{"formula": "CH3N(CH3)CH2CH(O)N(CH3)CH3(ads) → CH3N(CH3)CH2CHN(CH3)CH3(ads) + O(ads) on the Co(0001) surface", "xc": "RPBE//rev-vdW-DF2", "remark": "not checked against measurements", "energy change of the surface reaction, each species adsorbed on its own [eV]": 0.08}
{"formula": "reaction SiH* → H* + Si* on Si-terminated Mo3Si(110) precovered with 14.8 Si per nm²", "case": "in-plane cell area 1.35 nm²", "xc": "RPBE//rev-vdW-DF2", "remark": "not checked against measurements; an adsorbed state may be short-lived; the surface itself rearranges; the layer has a lower arrangement that the search missed", "energy change of the surface reaction, each species adsorbed on its own [eV]": -0.05}
{"formula": "the reaction SiF* + H* → HF* + Si* on Rh(100)", "xc": "rev-vdW-DF2", "remark": "not checked against measurements", "energy change of the surface reaction, each species adsorbed on its own [eV]": 1.88}
{"formula": "SiH3CH3* ⟶ SiH2CH3* + H* on a 7.6 nm⁻² Si-precovered, Si-terminated IrSi(011) surface (b < a < c)", "case": "in-plane cell area 1.57 nm²", "xc": "rev-vdW-DF2", "remark": "not checked against measurements", "energy change of the surface reaction, each species adsorbed on its own [eV]": -0.89}
{"formula": "CH3OH* → CH2OH* + H* on Ru(0001) precovered with 5.9 CH3/nm²", "case": "in-plane cell area 1.02 nm²", "xc": "optB88-vdW//rev-vdW-DF2", "remark": "not checked against measurements", "energy change of the surface reaction, each species adsorbed on its own [eV]": -0.23}
{"formula": "(100) LiF", "case": "ligand transfer F* + Si(CH3)3(OCH3) → OCH3* + SiF(CH3)3, which hands OCH3 to a top Li atom (originally bonded to 5 F), surface area of 1.18 nm² per cell", "xc": "HSE06-D3(BJ)//r2SCAN+rVV10", "remark": "not checked against measurements; a surface atom is also pulled from its site; the product has a lower form", "ΔE (separated reactants → separated products) [eV]": 2.45, "E_des(product) [eV]": 1.24}
{"formula": "Ge(100)-(2×1), with one F on each dimer atom", "case": "etch step (*Ge)2GeF2 + Cl(g) → (*Ge)GeClF2 + *Ge• (Cl• breaking the Ge-Ge back bond; once the site has reacted with 1 F2), 1.28 nm² cell", "xc": "RPBE//r2SCAN+rVV10", "remark": "not checked against measurements; its electronic state is in doubt; without the halogen atom's spin-orbit coupling", "reaction energy relative to the separated reactants [eV]": -1.53}
{"formula": "the reaction OC(O)CCO* → CC(O)O* + CO* on Ir(100)", "xc": "RPBE//rev-vdW-DF2", "remark": "not checked against measurements", "energy change of the surface reaction, each species adsorbed on its own [eV]": -1.17}